Computed values

Calculations on trigonal ordered WS0.25Se1.75 [#156] (ε_[1-100] = +1.2%, uniaxial) with PBE+D3(BJ) yield an average transverse strain of -0.197 %.
With DFT (PBEsol), we obtain for ZrMoN2 [P-3m1] (+2% uniaxial strain along [0001]) an average transverse strain of -0.505 %.
Calculations on tetragonal ordered Ba0.5Sr0.5HfO3 [#123] (ε_[001] = +1%, uniaxial) with DFT (PBEsol) yield an average transverse strain of -0.179 %.
Calculations on rhombohedral Hf2Ti2C3N [#166] (ε_[0001] = +3%, uniaxial) with DFT (PBE) yield an average transverse strain of -0.531 %.